Simulation summary

a mean-field microkinetic model on optB88-vdW//rev-vdW-DF2 (worse than guessing on published processes) run on thermal ALD cycle MoI₄ / purge / H₂O / purge for Mo on Mo(110), doses: 10 Pa for 2 s then 100 Pa for 10 s, with 5 s purges (remark: this model missed its lab check; saturation is unsure, as dense layers rebuild the surface; no growth of Mo, with solid MoO2 favoured; that may be false, as this functional puts deposition too far uphill) finished: net growth per cycle (GPC) of Mo at 200 °C = 0.00 atoms/nm², net growth per cycle (GPC) of Mo at 300 °C = 0.00 atoms/nm², net growth per cycle (GPC) of Mo at 400 °C = 0.00 atoms/nm²